1. monoclinic YO$_2$ (yttrium oxide) (C2/m, monoclinic), (010) slab, 9.3 Å film: LDA (remark: doubtful: it includes the strain energy of another functional's geometry) surface energy 1.58 J/m²
2. La4Ni3Sb8 (Fmm2), Ga substituting for Sb (site 3 of 3), 1 in 16: MACE-MPA-0 (machine-learned potential) substitution energy 0.57 eV
3. monoclinic TaNb$_3$N$_4$O$_4$ (C2, monoclinic): r²SCAN density 6.097 g/cm³, mean distance to the nearest neighbour 1.941 Å, lattice constant a 5.538 Å, lattice constant b 10.29 Å, lattice constant c 5.538 Å, β of the conventional cell 90.19 °
4. rhombohedral SrZn$_3$ intermetallic (R$\bar{3}$m, rhombohedral), (11$\bar{2}$0) slab, 6.5 Å film: PBEsol surface energy 0.87 J/m²
5. orthorhombic Sc$_3$SeS$_2$(001) surface (Immm, orthorhombic), 5.6 Å film: PBEsol density of states within about 0.2 eV of the Fermi level 0.814 states/eV per atom
6. ZnO (Pnma), (001) surface, 7.8 Å film: LDA (remark: doubtful: it includes the strain energy of another functional's geometry) surface energy 0.71 J/m²
7. ordered InSe$_{0.75}$S$_{0.25}$, Ga$_{\mathrm{In}}$ defect (site 1 of 4) in a sheet, 12.5% Ga: r2SCAN+D4 electron affinity 4.24 eV
8. tetragonal Ca$_2$AgZn$_4$Ge$_3$ (calcium silver zinc germanide) (P$\bar{4}$m2, tetragonal), neutral Zn$_{\mathrm{Ca}}$ defect, 30-atom cell, from the pure elements: HSE06 (remark: doubtful: it includes the strain energy of another functional's geometry) defect formation energy 2.67 eV
9. monoclinic ordered AlAs$_{0.5}$Sb$_{0.5}$ (Pm, monoclinic), Cd$_{\mathrm{Al}}$ defect (site 5 of 6), 8.33% Cd: r²SCAN lattice constant a 7.250 Å, lattice constant b 4.181 Å, lattice constant c 10.42 Å, mean distance from the doped site to its 4 nearest neighbours 2.732 Å, change in volume per atom 0.856 %
10. wurtz-kesterite Cu$_2$ZnSiS$_4$, Bi$_{\mathrm{Si}}$ defect, 1 in 4: PBEsol (remark: doubtful: the moment doesn't fit the electron count, so bands are partly filled on this k-mesh) theoretical widest gap near the Fermi level 1.482 eV, theoretical gap between filled and empty levels 0.000 eV [observed: undoped Cu2ZnSiS4 (orthorhombic, wurtzite-derived, Pmn21): band gap = 3.04 eV]
11. rhombohedral ordered Sn$_{0.0625}$Ge$_{0.875}$Si$_{0.0625}$ (R3m, rhombohedral): HSE06 theoretical widest gap near the Fermi level 0.251 eV, theoretical gap between filled and empty levels 0.251 eV
12. Pt2Ag3 (I4/mmm): HSE12 theoretical band gap 0.00 eV
13. triclinic SnGe$_2$SiSeS$_7$ (P1, triclinic): r²SCAN hole mass (harmonic mean over directions) 1.190 m_e, shear modulus (Hill average) 14.46 GPa, Young's modulus (Hill average) 35.61 GPa, energy of mixing from SnGe2SiSe8 and SnGe2SiS8 in the P2 structure 6.779 meV/atom, Poisson's ratio (Hill average) 0.231, longitudinal speed of sound in a polycrystal 3.574 km/s
14. cubic TaRuNi$_4$ intermetallic (F$\bar{4}$3m, cubic), Rh$_{\mathrm{Ru}}$ defect, 1 in 4: PBEsol+DMFT largest lasting moment of a d shell in the paramagnet 0.271 μB, largest instantaneous moment of a d shell 1.537 μB
15. orthorhombic MgCdZnSe$_3$ (magnesium cadmium zinc selenide) (Imm2, orthorhombic): PET-OMat-S (machine-learned potential) lowest optical phonon at the zone centre (negative if imaginary) 47.48 cm⁻¹
16. rhombohedral BaCaBiBr (barium calcium bismuth bromide) (R$\bar{3}$m, rhombohedral): PBEsol (remark: without LO-TO splitting) top optical phonon 169 cm⁻¹
17. trigonal SrLaPt$_2$As$_2$ (strontium lanthanum platinum arsenide) (P$\bar{3}$m1, trigonal), (11$\bar{2}$0) slab, 8.6 Å film: PBEsol density of states within about 0.2 eV of the Fermi level 0.809 states/eV per atom
18. trigonal HfSn$_2$S$_2$Se$_4$ (P3m1, trigonal), N$_{\mathrm{S}}$ defect (next to 3 Hf), 1 in 8: r2SCAN+D3(BJ) (remark: doubtful) substitution energy 1.85 eV
19. tetragonal TiFe$_2$Al$_5$ intermetallic (I4/mmm, tetragonal): HSE12s net moment 0.65 μB per atom
20. Ca3STe2 (P-3m1), (11-20) surface, 4.3 Å film: HSE06 electron affinity 2.22 eV
21. trigonal InGaAlSb$_3$ (indium gallium aluminum antimonide) (P3m1, trigonal), Si$_{\mathrm{Al}}$ defect (site 2 of 2), 12.5% Si: r²SCAN (remark: doubtful: the k-mesh, or the interpolation on it, may be too coarse) mean distance from the doped site to its 4 nearest neighbours 2.674 Å
22. orthorhombic ordered InP$_{0.5}$As$_{0.5}$ (Pca2$_1$, orthorhombic): PET-OMat-S (machine-learned potential) energy of formation -0.11 eV per atom
23. orthorhombic BaPbO$_3$ (barium lead oxide) (Imma, orthorhombic), neutral Cu$_{\mathrm{i}}$ defect, 30-atom cell, from the pure elements: r²SCAN defect formation energy 1.75 eV
24. tetragonal V$_2$Mn$_3$Al intermetallic (P4/mmm, tetragonal): MACE-MPA-0 (machine-learned potential) volume 12.3 Å³ per atom